Calculated properties

1. Ti3TaIr2 (space group Cmmm): GGA-PBEsol electronic density of states near the Fermi level (within about 0.2 eV) 0.571 states/eV per atom, Voigt–Reuss–Hill shear modulus 93.82 GPa, Hill-averaged Young's modulus 246.0 GPa, intraband plasma frequency ω_p (isotropic average) 4.230 eV, directionally averaged resistivity–mean free path product 13.00 10⁻¹⁶ Ω m², ν_VRH 0.311
2. SnAg2BeS4 (space group I-4, No. 82): r²SCAN volume 21.2 A^3/atom